Calculated properties

1. chromium cadmium carbide (Cr2CdC) (#8), collinear up-up-down state: HISS density of states N(E) averaged over approximately EF ± 0.4 eV 0.182 states/eV per atom, near-EF spin polarization 30.76 %
2. ordered PtS0.2Se1.6Te0.2 (#156), (0001) biaxial strain, ε = +2%: LDA density of states N(E) averaged over approximately EF ± 0.4 eV 0.329 states/eV per atom
3. tantalum cobalt phosphide (TaCoP) (#62): r²SCAN density of states N(E) averaged over approximately EF ± 0.4 eV 0.646 states/eV per atom
4. magnesium copper oxide (Mg2Cu5O7) (#44): r²SCAN density of states N(E) averaged over approximately EF ± 0.4 eV 0.560 states/eV per atom, near-EF spin polarization -71.97 %, maximum local spin moment 0.626 μ_B
5. chromium silver selenide (Cr3AgSe8) (#12), treated as non-magnetic: PBEsol density of states N(E) averaged over approximately EF ± 0.4 eV 0.761 states/eV per atom, ΔE vs. ferromagnetic start 254.4 meV per Cr atom
6. Fe-Zn compound FeZn2 (#139), collinear up-up-down state: r²SCAN density of states N(E) averaged over approximately EF ± 0.4 eV 0.494 states/eV per atom, near-EF spin polarization -12.05 %, maximum local spin moment 2.768 μ_B, ΔE vs. the FM-start solution 276.8 meV per Fe atom
7. Be-Hf-Nb compound Be8HfNb3 (#69): r²SCAN density of states N(E) averaged over approximately EF ± 0.4 eV 0.374 states/eV per atom
8. Mn-Fe-Pt-Ni compound MnFe4Pt3Ni4 (#47): HSE06 (remark: doubtful: it relaxed to a cell whose proportions differ from the given one's by over 8%) density of states N(E) averaged over approximately EF ± 0.4 eV 0.293 states/eV per atom, near-EF spin polarization -41.71 %, maximum local spin moment 4.182 μ_B
9. titanium aluminum oxide (TiAlO3) (#62), (001) biaxial strain, ε = +3%: r²SCAN density of states N(E) averaged over approximately EF ± 0.4 eV 0.238 states/eV per atom, near-EF spin polarization 99.90 %, maximum local spin moment 0.928 μ_B, energy difference ΔE with respect to the unstrained lattice 23.68 meV atom⁻¹, mean in-plane stress σ∥ (positive = tensile) 13.70 GPa
10. 4Hb-TaSe2 (P63/mmc), -2.4% uniaxial strain along [11-20]: rev-vdW-DF2 density of states N(E) averaged over approximately EF ± 0.4 eV 0.542 states/eV per atom, energy difference ΔE with respect to the unstrained lattice 5.361 meV atom⁻¹, uniaxial normal stress (compression negative) -3.498 GPa
11. Pt-Al compound Pt3Al (#140): rMS-RPBEl density of states N(E) averaged over approximately EF ± 0.4 eV 0.487 states/eV per atom
12. ordered YPt5Al1.5Ga0.5 (#38): optB88-vdW density of states N(E) averaged over approximately EF ± 0.4 eV 0.243 states/eV per atom
13. Pt-Ni-Ag-Co compound Pt2NiAgCo8 (#10): r²SCAN density of states N(E) averaged over approximately EF ± 0.4 eV 0.793 states/eV per atom, near-EF spin polarization -67.71 %, maximum local spin moment 2.043 μ_B
14. C12H16Cl2AuN4O8 (#2): rVV10 density of states N(E) averaged over approximately EF ± 0.4 eV 0.066 states/eV per atom, Voigt–Reuss–Hill shear modulus 5.73 GPa, Hill Young's modulus EH 15.58 GPa, polycrystalline Poisson's ratio ν (Hill average) 0.358
15. iron palladium silicide (Fe3Pd4Si) (#139): OFR2 (remark: not the ground state; doubtful) density of states N(E) averaged over approximately EF ± 0.4 eV 0.947 states/eV per atom
16. scandium cobalt carbide (ScCo2C) (#180), at p = 5 GPa: r²SCAN density of states N(E) averaged over approximately EF ± 0.4 eV 0.798 states/eV per atom